Calculated properties

GGA-PBEsol gives rhombohedral ZnRuP2 (R3m, #160) (at the lattice parameters of CdRuP2) a calculated band gap of 0.0 eV.